| Compound | Space group | System | Functional | Remark | Result |
|---|---|---|---|---|---|
| SrInGaAs2 | P63mc | gap: HSE06, wavelength: 365, period: 100, width: 30, height: 150 | an index that was given by hand | with an index that was given by hand | optical transmission through the wire-grid polarizer (WGP) at 365 nm 58 %; film n at 365 nm 4.01; imaginary refractive index k of the film at 365 nm 2.47 |
| YBiAl2O6 | Pmc21 | - | a fit to the RPA's screening (on r2SCAN's bands) | - | screening wavenumber 1.44 Å⁻¹ |
| Y3Zn2Al2Si4P | R3m | - | r2SCAN, with independent particles | - | imaginary refractive index k of the film at 365 nm 2.69; film n at 365 nm 3.23 |
| Cu12Au3Si4 | I-43d | - | a learned potential, on a structure that the potential relaxed and DFT didn't | - | MLIP-relaxed volume (no DFT relaxation) 12.77 Å³/atom; formation energy from a machine-learning potential on its own relaxed structure without DFT relaxation -0.008 eV atom⁻¹; MLIP energy above competing phases (MLIP-relaxed structure, no DFT relaxation) 65 meV per atom |
| monoclinic Gd2MoO6 | - | - | r2SCAN, with HSE06's ε∞ | - | static dielectric constant κ 18 |
| AlC2P | Pmc21 | temperature: 300, grain: 20 | DFT (r2SCAN) | - | phonon thermal conductivity κph in the direction where it is highest, from the Boltzmann equation with r2SCAN at 300 K 310.76 W/(m K); isotopically pure average lattice thermal conductivity at 300 K (r2SCAN, BTE) 266.38 W/(m K); Γ_4ph/Γ_total of heat-carrying phonons at 300 K (r2SCAN, BTE) 2.0 %; phonon mean free path at 50% cumulative lattice thermal conductivity at 300 K (BTE, r2SCAN) 538.6 nm; κph,a (300 K, r2SCAN BTE) 310.76 W/(m K); b-axis lattice thermal conductivity at 300 K from the Boltzmann transport equation with r2SCAN 229.31 W/(m K) |
| KBi3 | Pm-3m | - | r2SCAN+rVV10 | - | shear modulus G 14 GPa; E 37 GPa |
| calcium chloride iodide (CaICl) | C2/m | - | hybrid DFT (HSE06) | - | calculated smallest valence-to-conduction band separation at the same k-point 5.25 eV; calculated band gap with SOC 4.97 eV |